Computed values

| formula | case | theory | remark | result |
|---|---|---|---|---|
| polar orthorhombic (Pca21) Hf0.75Zr0.25O2 with Y on 12.5% of the cation sites and compensating vacancies on 3.12% of the O sites | stress-free, one quasi-random Hf21Zr7Y4O62 cell, single domain, axis 1 the long one and 3 along the polarization as counted from fluorite | DFT-HSE06 | not checked against measurements | piezoelectric strain coefficient d33 -0.5 pm/V; piezoelectric strain coefficient d31 0.6 pm/V; piezoelectric strain coefficient d32 -2.5 pm/V; piezoelectric strain coefficient d15 2.3 pm/V; piezoelectric strain coefficient d24 7.9 pm/V; d33,f with in-plane substrate clamping, along c -1.16 pm/V |
| polar o-Hf0.5Zr0.5O2 co-doped with cation-site Y (12.5%) and anion-site F (6.25%) | zero stress, single Hf14Zr14Y4O60F4 SQS, single domain, axis 1 ∥ long axis, axis 3 ∥ P (fluorite reference) | DFT-PBEsol | not checked against measurements | piezoelectric strain coefficient d33 -2.0 pm/V; piezoelectric strain coefficient d31 -2.3 pm/V; piezoelectric strain coefficient d32 -2.1 pm/V; piezoelectric strain coefficient d15 -2.6 pm/V; piezoelectric strain coefficient d24 8.3 pm/V; d33,f with in-plane substrate clamping, along c -3.47 pm/V |
| wz-Zn0.67Mg0.33O with Sc and compensating vacancies on 12.5% and 6.25% of the cation lattice sites, respectively | cell and ions relaxed to zero stress, one Zn23Mg16Sc6O48 SQS cell, single ferroelectric domain | DFT-HSE06 | the same calculation in r2SCAN+rVV10 missed its lab check; uncertain, as one strain is very soft; functionals disagree widely | piezoelectric strain coefficient d33 41.6 pm/V |
| Sr and Hf co-doped wurtzite GaN (8.33% and 8.33% of cation sites, respectively) | cell and ions relaxed to zero stress, one Ga40Sr4Hf4N48 SQS cell, single ferroelectric domain | DFT-HSE06 | the same calculation in r2SCAN+rVV10 missed its lab check | piezoelectric strain coefficient d33 4.5 pm/V; piezoelectric strain coefficient d31 -2.1 pm/V; piezoelectric strain coefficient d15 -3.8 pm/V; d33,f with in-plane substrate clamping, along c 3.03 pm/V |
| polar o-phase Hf0.5Zr0.5O2 (Pca2_1) doped with Mg on 3.12% of cation sites, with 1.56% of the O sites vacant for charge compensation and a further 1.56% vacant uncompensated | zero stress, single Zr16Hf15MgO62 SQS, single domain, axis 1 ∥ long axis, axis 3 ∥ P (fluorite reference) | DFT-r2SCAN | not checked against measurements | piezoelectric strain coefficient d33 -1.4 pm/V; piezoelectric strain coefficient d31 -2.3 pm/V; piezoelectric strain coefficient d32 -2.2 pm/V; piezoelectric strain coefficient d15 -0.8 pm/V; piezoelectric strain coefficient d24 12.0 pm/V; d33,f with in-plane substrate clamping, along c -2.72 pm/V |
| Pca2₁ Hf0.75Zr0.25O2 with 3.12% Ge on the cation sites | zero stress, single Hf23Zr8GeO64 SQS, single domain, axis 1 ∥ long axis, axis 3 ∥ P (fluorite reference) | DFT-r2SCAN | not checked against measurements | piezoelectric strain coefficient d33 -1.8 pm/V; piezoelectric strain coefficient d31 -5.7 pm/V; piezoelectric strain coefficient d32 -1.7 pm/V; piezoelectric strain coefficient d15 -5.4 pm/V; piezoelectric strain coefficient d24 7.7 pm/V; d33,f with in-plane substrate clamping, along c -3.69 pm/V |
| Be and Hf co-doped wurtzite GaN (16.7% and 16.7% of cation sites, respectively) | cell and ions relaxed to zero stress, one Ga32Be8Hf8N48 SQS cell, single ferroelectric domain | DFT-HSE06 | the same calculation in r2SCAN+rVV10 missed its lab check | piezoelectric strain coefficient d33 10.1 pm/V; piezoelectric strain coefficient d31 -3.8 pm/V; piezoelectric strain coefficient d15 -1.6 pm/V; d33,f with in-plane substrate clamping, along c 6.78 pm/V |
| polar orthorhombic (Pca21) ZrO2 with Na on 6.25% of the cation sites and compensating vacancies on 4.69% of the O sites | zero stress, single Zr30Na2O61 SQS, single domain, axis 1 ∥ long axis, axis 3 ∥ P (fluorite reference) | DFT-r2SCAN | not checked against measurements | piezoelectric strain coefficient d33 -0.2 pm/V; piezoelectric strain coefficient d31 -1.3 pm/V; piezoelectric strain coefficient d32 -3.7 pm/V; piezoelectric strain coefficient d15 -0.1 pm/V; piezoelectric strain coefficient d24 8.7 pm/V; d33,f with in-plane substrate clamping, along c -1.81 pm/V |
| polar orthorhombic Hf0.5Zr0.5O2 (space group Pca2_1) with 6.25% of the cations replaced by Ge and 6.25% by Ce | zero stress, single Hf14Zr14Ge2Ce2O64 SQS, single domain, axis 1 ∥ long axis, axis 3 ∥ P (fluorite reference) | DFT-HSE06 | not checked against measurements; uncertain, as one strain is very soft | piezoelectric strain coefficient d33 -2.7 pm/V; piezoelectric strain coefficient d31 -8.4 pm/V; piezoelectric strain coefficient d32 -1.8 pm/V; piezoelectric strain coefficient d15 -14.4 pm/V; piezoelectric strain coefficient d24 14.5 pm/V |
| Mg and Si co-doped wurtzite Al0.67Sc0.33N (2.08% and 2.08% of cation sites, respectively) | cell and ions relaxed to zero stress, one Al30Sc16SiMgN48 SQS cell, single ferroelectric domain | DFT-r2SCAN | the same calculation in r2SCAN+rVV10 missed its lab check | piezoelectric strain coefficient d33 20.2 pm/V; piezoelectric strain coefficient d31 -7.3 pm/V; piezoelectric strain coefficient d15 -2.3 pm/V; d33,f with in-plane substrate clamping, along c 11.29 pm/V |
| polar orthorhombic (Pca21) ZrO2 with Tb on 12.5% of the cation sites and compensating vacancies on 3.12% of the O sites | zero stress, single Zr28Tb4O62 SQS, single domain, axis 1 ∥ long axis, axis 3 ∥ P (fluorite reference) | DFT-PBEsol | not checked against measurements; a more distorted form of the stress-free polar phase is lower | piezoelectric strain coefficient d33 -2.3 pm/V; piezoelectric strain coefficient d31 1.4 pm/V; piezoelectric strain coefficient d32 -2.9 pm/V; piezoelectric strain coefficient d15 0.4 pm/V; piezoelectric strain coefficient d24 12.9 pm/V; d33,f with in-plane substrate clamping, along c -2.84 pm/V |
| magnesium-doped wurtzite ZnS (25% of cation sites) | cell and ions relaxed to zero stress, one Zn36Mg12S48 SQS cell, single ferroelectric domain | DFT-r2SCAN | not checked against measurements | piezoelectric strain coefficient d33 3.6 pm/V; piezoelectric strain coefficient d31 -2.0 pm/V; piezoelectric strain coefficient d15 -5.3 pm/V; d33,f with in-plane substrate clamping, along c 2.22 pm/V |
| Pca2₁ Hf0.25Zr0.75O2 with 3.12% Si on the cation sites | zero stress, single Zr24Hf7SiO64 SQS, single domain, axis 1 ∥ long axis, axis 3 ∥ P (fluorite reference) | DFT-r2SCAN | not checked against measurements | piezoelectric strain coefficient d33 -2.3 pm/V; piezoelectric strain coefficient d31 -5.7 pm/V; piezoelectric strain coefficient d32 -2.4 pm/V; piezoelectric strain coefficient d15 -7.1 pm/V; piezoelectric strain coefficient d24 11.3 pm/V; d33,f with in-plane substrate clamping, along c -4.36 pm/V |
| wurtzite GaN with Mg on 37.5% of the cation sites and Mo on 12.5% of the cation sites | stress-free, one quasi-random Ga24Mg18Mo6N48 cell, single domain | DFT-HSE06 | the same calculation in r2SCAN+rVV10 missed its lab check | piezoelectric strain coefficient d33 8.8 pm/V; piezoelectric strain coefficient d31 -2.8 pm/V; piezoelectric strain coefficient d15 -2.9 pm/V; d33,f with in-plane substrate clamping, along c 6.40 pm/V |